Computed values

* AlPO₄·2H₂O in P2₁/c, #14: r2SCAN meta-GGA effective electron mass at 9° to the c direction 0.50 m₀, electron effective mass along [010] 0.51 m₀, m_n* at 9° to the bc-plane normal 0.52 m₀
* Bi₂CaF₈ in I4/mmm, #139: r2SCAN meta-GGA density of states effective mass for electrons 0.56 m₀, conduction-band effective DOS at 300 K 1e+19 cm⁻³, ΔE to next CB 1.89 eV, hole eff. mass 3.3 m₀, m_h* (DOS) 7.0 m₀, hole effective density of states (Nv) at 300 K 4.6e+20 cm⁻³